1. ordered WS0.5Se1.5 in Imm2, neutral vacant Se site (site 3 of 3), 24-atom simulation cell, with respect to the elemental phases: vdW-DF (remark: doubtful: it includes the strain energy of another functional's geometry) formation enthalpy 2.09 eV
2. TaPt2S3Se3 in P3m1, neutral interstitial O atom, supercell of 36 atoms: rVV10 N(E) within ~0.4 eV of EF 0.210 states/eV per atom
3. Be12Nb in I4/mmm, neutral Nb antisite on the Be site (12-fold site), supercell of 52 atoms: BLYP N(E) within ~0.4 eV of EF 0.209 states/eV per atom
4. rutile-type IrO2, (100) surface plane, 4.5 Å thick layer: DFT (LDA) electron work function 6.31 eV
5. ordered CoAl0.5Ga1.5 in Pn-3m: DFT-HSE06 calculated Eg 0.00 eV
6. Y2ZnIn in P4/mmm, (110) surface plane, 12.7 Å thick layer: DFT-PBEsol electron work function 3.70 eV
7. NiAgAl3 in R3m, (11-20) surface plane, 5.7 Å thick layer: HSE12s N(E) within ~0.2 eV of EF 0.411 states/eV per atom
8. W2ReS5Se in Cm, freestanding sheet, 2-layer slab: rev-vdW-DF2 (remark: doubtful) electron work function 4.31 eV
9. WSTe in Imm2: HISS calculated Eg 1.25 eV
10. Ir2Ni in Immm, (001) surface plane, 11.7 Å thick layer: optB88-vdW (remark: doubtful: it includes the strain energy of another functional's geometry) specific surface energy 3.65 J/m^2
11. VNb2TaO8 in Imm2, (010) surface plane, 3.4 Å thick layer: DFT-PBEsol (remark: not the ground state) specific surface energy 1.03 J/m^2
12. WReS4 in Pmmn, sheet, 3 layers: rVV10 cleavage energy Ecl 0.53 J/m^2